DFT results

DFT-HSE06 predicts that Lu10CuAu [I4/mmm] (uniaxial strain ∥ [001]: +2.4%, transverse dimensions constant) has a theoretical energy gap of 0.00 eV.